interstitial O in amorphous In-Ga-Zn oxide (In:Ga:Zn = 4:1:1), charge -2, as an oxide ion, with O bonded to Ga at 1.99 Å, Zn at 2.04 Å, In at 2.14 Å, Ga at 2.14 Å | r2SCAN meta-GGA (remark: a learned potential made the glass) | highest harmonic LVM wavenumber of the defect in a rigid host 514 cm^-1 | net charge on that O (Bader partitioning) -1.31 e
Cl_O defect in amorphous InGaZnO₄ with a low mass density of 5.24 g cm⁻³, charge +1, as a chloride ion, with Cl bonded to Zn at 2.33 Å, In at 2.72 Å, In at 2.83 Å | r2SCAN meta-GGA (remark: a learned potential made the glass; it settled at another place or with other bonds) | highest harmonic LVM wavenumber of the defect in a rigid host 256 cm^-1 | net charge on that Cl (Bader partitioning) -0.69 e